Calculated properties

Q: What does GGA-PBEsol give for Na₂ScBiSb in P4/nmm (using the Na₂NdBiSb cell parameters)?
A: The mean distance to the closest neighbouring atom is 2.967 Å and the ⟨dNN⟩ (Sc site, 12-fold coordination) is 3.531 Å.

Q: What does SCAN give for La₂ScTaO₇ in Cmmm?
A: The calculated band-gap energy is 3.1 eV.

Q: What does GGA-PBEsol give for Sc2BiAlO6 in R3?
A: The direction-averaged hole mass mh (harmonic mean) is 6.370 mₑ.

Task: estimate the r²SCAN result for LaY in R3m (biaxially strained by -1.5% in the (0001) plane, cell otherwise fixed).
Answer: mean density of states in a window of roughly ±0.2 eV centred on EF 1.409 states/eV per atom, energy relative to the unstrained structure 4.285 meV atom⁻¹ and average in-plane stress (σxx + σyy)/2 (tensile > 0) -1.325 GPa

Q: What does PBE+D3(BJ) give for FeOCl-type zirconium nitride iodide?
A: The minimum optical phonon frequency ω_min at the Γ point (imaginary modes negative) is 40.03 cm^-1.

Task: estimate the GFN1-xTB (tight binding) result for Co₂NiSi₆ in I4/mmm (biaxial ε∥ = +2%, (001) plane).
Answer: energy relative to the unstrained structure 4.535 meV atom⁻¹ and average in-plane stress (σxx + σyy)/2 (tensile > 0) 2.443 GPa

Task: estimate the MACE-MPA-0 (machine-learned potential) result for rock-salt VC in Fm-3m (remark: without LO-TO splitting).
Answer: ω_max(Γ) 468 cm^-1

Task: estimate the revTPSS result for TlReS₄ in I4₁/amd (at a pressure of 3 GPa).
Answer: calculated minimum vertical band gap 0.817 eV

Q: What does MACE-MPA-0 (machine-learned potential) give for Ba₂CoNbO₆ in P4/mmm?
A: The average volume per atom is 14 Å³ per atom.

Task: estimate the PBE+D3(BJ) result for Li₂TiWF₁₂ in R3̄m.
Answer: lattice parameter along the a axis 5.732 Å, lattice constant c 26.83 Å, volumetric mass density 3.091 g/cc, mean distance to the closest neighbouring atom 1.837 Å, d_min(F–first shell) 1.807 Å and longest F bond length in the first coordination shell 1.885 Å

Q: What does GGA-PBE give for Ge₃Sb₄ in P6₃/m (remark: doubtful: it includes the strain energy of another functional's geometry)?
A: The ΔEf is 0.3 eV per atom.

Q: What does MACE-MPA-0 (machine-learned potential) give for Mn₂FePtPd₄ in Pmm2 (remark: not the ground state)?
A: The isotropic shear modulus μ (Hill approximation) is 64.81 GPa, the modulus of elasticity (Hill average) is 170.5 GPa, the Poisson's ratio νH in the Hill approximation is 0.316, the polycrystalline longitudinal sound velocity is 4.683 km/s, the shear sound speed (polycrystalline) is 2.431 km/s and the θD^el is 329.3 K.